Computed values

LAK on r2SCAN geometries predicts that 4H-SiC (P63mc) doped with thallium to 1.3×10²¹ cm⁻³ (2.78% of the carbon sites) (r2SCAN cell dimensions of the dopant-free crystal, periodic neutral dopants, h site 4-fold coordinated by Si, local point group 3m, spin-orbit effects excluded) (remark: not checked against measurements; another form is close in energy, and other methods may prefer it) has a total magnetic moment per dopant of 0.94 Bohr magnetons, a μ(Tl) of 0.21 Bohr magnetons and a magnetization on the sites adjacent to Tl of 0.17 Bohr magnetons.
r2SCAN on r2SCAN+rVV10 geometries gives HfS2 (P-3m1) with P on 5.56% of the S sites (1.7×10²¹ cm⁻³) (layered bulk, periodic dopants (q = 0), undoped r2SCAN+rVV10 cell, w/o SOC) (remark: not checked against measurements; its carriers are neither clearly free nor bound) a total magnetic moment per dopant of 0.25 Bohr magnetons, a μ(P) of 0.07 Bohr magnetons and a magnetization on the sites adjacent to P of 0.01 Bohr magnetons.